gaseous OsH3⁺ (triplet, cation of: osmium trihydride) was studied in B2GP-PLYP-D3(BJ)//ωB97X-D3(BJ) (remark: the singlet is spin-contaminated, so the true gap is probably about twice this), where its relative electronic energy of the singlet (triplet = 0) equals 0.36 eV.

Within B2GP-PLYP-D3(BJ)//ωB97X-D3(BJ), gaseous Fe(CO)3(SMe2) (name: tricarbonyl(dimethyl sulfide)iron) (remark: a ground state's spin is unsure; spin-contaminated) is found to have a relative electronic energy of the singlet (triplet = 0) of -1.73 eV.

Within r²SCAN-D4//ωB97X-D3(BJ), gaseous BiO⁻ (triplet, anion of: bismuth monoxide) (remark: the singlet is spin-contaminated, so the true gap is probably about twice this) is found to have a relative electronic energy of the singlet (triplet = 0) of 0.22 eV.

Within PBE0-D3(BJ)//ωB97X-D3(BJ), gaseous Si(OtBu)⁻ (triplet, anion of: (tert-butoxo)silicon) (remark: the singlet is spin-contaminated, so the true gap is probably about twice this) is found to have a relative electronic energy of the singlet (triplet = 0) of 0.17 eV.

Within PBE0-D3(BJ)//ωB97X-D3(BJ), gaseous PdOBr⁻ (triplet, anion of: bromooxopalladium) (remark: the singlet is spin-contaminated, so the true gap is probably about twice this) is found to have a relative electronic energy of the singlet (triplet = 0) of 0.41 eV.

Within B2GP-PLYP-D3(BJ)//ωB97X-D3(BJ), gaseous Mo(NtBu)(OH)⁺ (triplet, cation of: (tert-butylimido)(hydroxo)molybdenum) (remark: the singlet is spin-contaminated, so the true gap is probably about twice this; spin-contaminated) is found to have a relative electronic energy of the singlet (triplet = 0) of 0.09 eV.

gaseous TaCl2I (name: dichloroiodotantalum) was studied in ωB97M-V//ωB97X-D3(BJ) (remark: the singlet is spin-contaminated, so the true gap may differ much; a ground state's spin is unsure), where its relative electronic energy of the singlet (triplet = 0) equals 0.05 eV.

Within B2GP-PLYP-D3(BJ)//ωB97X-D3(BJ), gaseous ZrCpBr2⁻ (triplet, anion of: dibromo(cyclopentadienyl)zirconium) (remark: the singlet is spin-contaminated, so the true gap may differ much; a ground state's spin is unsure) is found to have a relative electronic energy of the singlet (triplet = 0) of 0.10 eV.

Within B2GP-PLYP-D3(BJ)//ωB97X-D3(BJ), gaseous TiCl2(NH2)⁻ (triplet, anion of: amidodichlorotitanium) (remark: the singlet is spin-contaminated, so the true gap may differ much) is found to have a relative electronic energy of the singlet (triplet = 0) of 0.24 eV.

gaseous WH2F⁺ (triplet, cation of: fluorodihydridotungsten) was studied in B2GP-PLYP-D3(BJ)//ωB97X-D3(BJ) (remark: the singlet is spin-contaminated, so the true gap is probably about twice this), where its relative electronic energy of the singlet (triplet = 0) equals 0.37 eV.

gaseous RuMeCl2⁻ (triplet, anion of: dichloro(methyl)ruthenium) was studied in B2GP-PLYP-D3(BJ)//ωB97X-D3(BJ) (remark: the singlet is spin-contaminated, so the true gap is probably about twice this), where its relative electronic energy of the singlet (triplet = 0) equals 0.41 eV.

Within PBE0-D3(BJ)//ωB97X-D3(BJ), gaseous CH2 (name: methylene) (remark: the singlet is spin-contaminated, so the true gap may differ much) is found to have a relative electronic energy of the singlet (triplet = 0) of 0.36 eV.

gaseous Nb(O)H2⁺ (triplet, rearranged, cation of: dihydridooxoniobium) was studied in r²SCAN-D4//ωB97X-D3(BJ) (remark: a ground state's spin is unsure), where its relative electronic energy of the singlet (triplet = 0) equals 0.17 eV.

Within PBE0-D3(BJ)//ωB97X-D3(BJ), gaseous RuF2(NH2)⁺ (triplet, cation of: amidodifluororuthenium) (remark: the singlet is spin-contaminated, so the true gap is probably about twice this) is found to have a relative electronic energy of the singlet (triplet = 0) of 0.36 eV.

Within r²SCAN-D4//ωB97X-D3(BJ), gaseous TaMeCl3⁻ (triplet, anion of: trichloro(methyl)tantalum) (remark: the singlet is spin-contaminated, so the true gap may differ much; a ground state's spin is unsure) is found to have a relative electronic energy of the singlet (triplet = 0) of 0.11 eV.

gaseous Ni(EtCp)(OH) (name: (ethylcyclopentadienyl)(hydroxo)nickel) was studied in B2GP-PLYP-D3(BJ)//ωB97X-D3(BJ) (remark: the singlet is spin-contaminated, so the true gap is probably about twice this), where its relative electronic energy of the singlet (triplet = 0) equals 0.52 eV.

Within r²SCAN-D4//ωB97X-D3(BJ), gaseous OsMe⁻ (triplet, anion of: methylosmium) (remark: the singlet is spin-contaminated, so the true gap is probably about twice this; a ground state's spin is unsure) is found to have a relative electronic energy of the singlet (triplet = 0) of 0.42 eV.

Within r²SCAN-D4//ωB97X-D3(BJ), gaseous Bi(NH2) (name: amidobismuth) (remark: the singlet is spin-contaminated, so the true gap is probably about twice this) is found to have a relative electronic energy of the singlet (triplet = 0) of 0.26 eV.

gaseous IrCl (name: iridium monochloride) was studied in PBE0-D3(BJ)//ωB97X-D3(BJ) (remark: the singlet is spin-contaminated, so the true gap is probably about twice this), where its relative electronic energy of the singlet (triplet = 0) equals 0.33 eV.

gaseous TiCl(NMe2)2⁻ (triplet, anion of: chlorobis(dimethylamido)titanium) was studied in PBE0-D3(BJ)//ωB97X-D3(BJ) (remark: the singlet is spin-contaminated, so the true gap may differ much; a ground state's spin is unsure), where its relative electronic energy of the singlet (triplet = 0) equals 0.25 eV.

gaseous MoCl(CO)2⁺ (triplet, cation of: dicarbonylchloromolybdenum) was studied in B2GP-PLYP-D3(BJ)//ωB97X-D3(BJ) (remark: the singlet is spin-contaminated, so the true gap is probably about twice this; a ground state's spin is unsure), where its relative electronic energy of the singlet (triplet = 0) equals 0.27 eV.

gaseous MoH(CO)2⁺ (triplet, cation of: dicarbonylhydridomolybdenum) was studied in B2GP-PLYP-D3(BJ)//ωB97X-D3(BJ) (remark: the singlet is spin-contaminated, so the true gap is probably about twice this; a ground state's spin is unsure), where its relative electronic energy of the singlet (triplet = 0) equals 0.32 eV.

gaseous IrS⁻ (triplet, anion of: iridium monosulfide) was studied in r²SCAN-D4//ωB97X-D3(BJ) (remark: the singlet is spin-contaminated, so the true gap is probably about twice this), where its relative electronic energy of the singlet (triplet = 0) equals 0.19 eV.

gaseous IrF(NH2)⁺ (triplet, cation of: amidofluoroiridium) was studied in B2GP-PLYP-D3(BJ)//ωB97X-D3(BJ) (remark: the singlet is spin-contaminated, so the true gap is probably about twice this; spin-contaminated), where its relative electronic energy of the singlet (triplet = 0) equals -0.01 eV.